First-principles data

Crystal & Space group & System & Functional & Density of states within about 0.2 eV of the Fermi energy [states/eV per atom] \\
\hline
Ti3Ta & Imm2 & (100) surface, 4.2 Å film & DFT-PBEsol & 1.532 \\
(010) monoclinic CuSr$_2$ surface & #12 & 8.6 Å film & DFT-HSE06 & 0.815 \\